According to r2SCAN+U, Mg3Cr2Si3O12 garnet has an E_above_hull of 49 meV per atom and a density of 3.85 g cm⁻³. In the lab, it shows a density of 3.852 g/cm³ (knorringite, 298 K).

At the DFT-r2SCAN level, aluminium monoxycarbide (space group I-42d) (T = 300 K) shows a cubic anharmonicity of the forces at classical thermal amplitudes as a percentage of the harmonic term of 13, a percentage of the inverse lifetime of heat-carrying phonons due to four-phonon collisions of 6 and a tunnelling contribution as a percentage of thermal conductivity of 2.